crystal & space group & system & method & result \\
\hline
Ba2ZnS3 & Pnma & (100) surface, ending in Ba over S (out of ZnS), half a plane of Ba, S, Zn (out of ZnS) and S & r2SCAN+rVV10 & outer atoms move out from slab middle (Ba) -0.21 Å \\
monoclinic HfTi5C5 & C2/m & (001)-oriented surface, outermost layer half a layer of Ti, subsurface TiC & r2SCAN & outer atoms move out from slab middle (Ti) -0.22 Å \\
hexagonal TlBi2 & P6/mmm & (0001)-oriented surface, outermost layer half a layer of Tl, subsurface 2 Bi & r2SCAN+rVV10 & outer atoms move out from slab middle (Tl) -0.28 Å \\
3R-CuRhO2 & - & (10-11)-oriented surface, outermost layer half a layer of Cu, subsurface O & r2SCAN & outer atoms move out from slab middle (Cu) -0.64 Å \\
tetragonal K2MnF4 & I4/mmm & (101)-oriented surface, outermost layer half a layer of F, subsurface K & r2SCAN+U & outer atoms move out from slab middle (F) -0.09 Å \\
PdSe2 & C2/c & (100) surface, ending in Se over Pd & r2SCAN & outer atoms move out from slab middle (Se) -0.13 Å \\
C14 TaFe2 & - & (10-10)-oriented surface, outermost layer half a layer of Fe, subsurface 2 Fe and Ta2Fe & r2SCAN & outer atoms move out from slab middle (Fe) -0.16 Å \\
RbCdZrF7 & Cmcm & (010) surface, ending in half a plane of Rb over F & r2SCAN & outer atoms move out from slab middle (Rb) -0.26 Å \\
monoclinic IrSb2 & P21/c & (100)-oriented surface, outermost layer Sb, subsurface Ir & r2SCAN & outer atoms move out from slab middle (Sb) -0.01 Å \\
KLiYF5 & P21/c & (11-1) surface, ending in 2 F over K & r2SCAN & outer atoms move out from slab middle (F) 0.01 Å \\
B1 LaAs & - & (110)-oriented surface, outermost layer half a layer of LaAs, subsurface LaAs & r2SCAN+rVV10 & outer atoms move out from slab middle (La) -0.22 Å; outer atoms move out from slab middle (As) -0.15 Å \\
CsCl-type YZn & - & (110)-oriented surface, outermost layer YZn, subsurface YZn & r2SCAN & outer atoms move out from slab middle (Y) -0.03 Å; outer atoms move out from slab middle (Zn) -0.12 Å \\
orthorhombic BaTiO3 & Amm2 & (010)-oriented surface, outermost layer half a layer of O, subsurface BaTiO & r2SCAN & outer atoms move out from slab middle (O) -0.24 Å \\
orthorhombic Ca4FeN4 & Ibca & (011)-oriented surface, outermost layer N, subsurface half a layer of N, Ca, Fe, Ca, Ca, 2 N, 2 Ca and N & r2SCAN & outer atoms move out from slab middle (N) -0.38 Å \\
LaAl2Ge2 & P-3m1 & (10-10) surface, ending in half a plane of La over AlGe & r2SCAN & outer atoms move out from slab middle (La) -0.22 Å \\
orthorhombic LaAsS & Pnma & (100)-oriented surface, outermost layer S, subsurface La & r2SCAN & outer atoms move out from slab middle (S) 0.05 Å \\